Calculated properties

Task: estimate the rev-vdW-DF2 result for a free-standing 2D crystal of ordered In0.5Ga0.5Se in P3m1 (3-layer stack) (remark: doubtful).
Answer: ionization potential 5.51 eV

Q: What does MACE-MPA-0 (machine-learned potential) give for Zr4CuC2N in R-3m?
A: The elastic constant C44 is 80.50 GPa, the Poisson's ratio (Hill average) is 0.257, the longitudinal speed of sound in a polycrystal is 6.441 km/s, the transverse speed of sound in a polycrystal is 3.682 km/s and the elastic Debye temperature is 502.0 K.

Task: estimate the r2SCAN result for substitutional iridium on the osmium site (site 1 of 2) in OsSi2 in Cmce (1/16 substitution).
Answer: lattice constant a 10.20 Å, lattice constant b 8.119 Å, lattice constant c 8.215 Å, mean distance from the doped site to its 8 nearest neighbours 2.482 Å and change in volume per atom 0.309 %

Task: estimate the PBEsol result for ZrTi2N4 in Cmcm.
Answer: density of states within about 0.4 eV of the Fermi level 0.104 states/eV per atom

Task: estimate the DD-RSH-CAM result for a neutral phosphorus-on-aluminum antisite defect (next to 4 P) in GaAl5P3Sb3 in Pmm2 (supercell size: 24 atoms) (remark: doubtful).
Answer: calculated widest gap near the Fermi level 0.421 eV and calculated gap between filled and empty levels 0.421 eV

Task: estimate the r2SCAN+rVV10 result for the (101) FeIn2Se4 surface in I-42m (d_slab = 10.3 Å).
Answer: largest spin moment on one atom 3.383 μB

Q: What does vdW-DF-C09 give for MnFe6Pt3Ni4 in P4mm?
A: The density of states within about 0.4 eV of the Fermi level is 0.889 states/eV per atom, the spin polarisation near the Fermi level is -36.00 % and the largest spin moment on one atom is 3.141 μB.

Task: estimate the GAM result for neutral interstitial tin in InAuNiSn in P3m1 (36-atom supercell, referenced to the pure elements) (remark: doubtful: it includes the strain energy of another functional's geometry).
Answer: defect formation energy 1.34 eV

Q: What does LDA give for the (010) surface of Zr2Ru3PdSi3 in Amm2 (21.7 Å film)?
A: The work function is 3.58 eV.

Task: estimate the MACE-MPA-0 (machine-learned potential) result for the (010) Y3GaSe2 surface in Immm (d_slab = 14.4 Å).
Answer: surface energy 0.72 J/m²

Task: estimate the PBEsol result for a neutral Pt vacancy (site 3 of 5) in MoCoPt14 in P4/mmm (32-atom cell).
Answer: density of states within about 0.4 eV of the Fermi level 1.287 states/eV per atom, spin polarisation near the Fermi level -9.74 % and largest spin moment on one atom 2.034 μB

Task: estimate the r2SCAN result for the (10-10) BaLa2Se3 surface in P-3m1 (d_slab = 11.3 Å).
Answer: work function 3.31 eV

Q: What does EAM (force field) give for TiTa5Ni2 in P-4m2?
A: The bulk modulus is 130 GPa.

Q: What does MACE-MPA-0 (machine-learned potential) give for Y2FeC2 in C2/m?
A: The shear modulus (Hill average) is 52.36 GPa, the Young's modulus (Hill average) is 135.2 GPa, the Poisson's ratio (Hill average) is 0.291, the longitudinal speed of sound in a polycrystal is 5.693 km/s, the transverse speed of sound in a polycrystal is 3.090 km/s and the elastic Debye temperature is 410.7 K.

Task: estimate the r2SCAN+rVV10 result for Se substituting for Cu in CuBS2 in I-42d (1 in 8).
Answer: substitution energy 4.04 eV

Q: What does PBEsol give for substitutional aluminum on the silicon site (next to 3 Fe and 6 Ti) in TiFeSi in P-62m (1/9 substitution) (remark: doubtful: the average over energy may be far from the value at the Fermi level itself, and can even change the other way)?
A: The density of states within about 0.4 eV of the Fermi level is 0.654 states/eV per atom and the spin polarisation near the Fermi level is 26.87 %.

Q: What does rVV10 give for Cu2SnBr6 in R-3?
A: The energy of formation is -0.73 eV per atom.

Q: What does HSE06 give for a neutral titanium vacancy (site 8 of 8) in Ti2PtNiGe2 in Pm (supercell size: 48 atoms)?
A: The calculated widest gap near the Fermi level is 0.401 eV and the calculated gap between filled and empty levels is 0.000 eV.

Q: What does rev-vdW-DF2 give for substitutional tin on the silicon site in Ti8Si2C3N3 in P-3m1 (Sn doping level: 25%)?
A: The density of states within about 0.4 eV of the Fermi level is 0.346 states/eV per atom.

Q: What does HSE06 give for the (010) surface of CsK2Cl3 in Immm (13.1 Å film)?
A: The calculated smallest direct gap is 5.989 eV.

Q: What does HSE12s+SOC give for Mg2Pd3AuZn10 in Cm (remark: doubtful: it includes the strain energy of another functional's geometry)?
A: The energy of mixing from MgPd2Zn5 and MgAu2Zn5 in the Immm structure is 0.968 meV/atom.

Q: What does MS-B86bl give for a neutral Ag vacancy in K3Ag2F7 in Ccce (24-atom cell)?
A: The density of states within about 0.4 eV of the Fermi level is 0.357 states/eV per atom.

Task: estimate the HSE06 result for Bi substituting for Si (site 1 of 3) in PtNi2Si3 in R3m (1 in 12).
Answer: density of states within about 0.4 eV of the Fermi level 0.303 states/eV per atom

Task: estimate the HSE06 result for the (110) surface of Ba2SeTe in P4/mmm (10.1 Å film).
Answer: ionization potential 4.79 eV